DFT results

Formula  Symmetry  Case  Functional  Shortest N···N pair distance d_min [Å]
Ti8Nb2C7N  Pm, no. 6  intermediate pair  r2SCAN  4.286
Ca2In4O7N  Cm, no. 8  near pair  PBEsol  1.535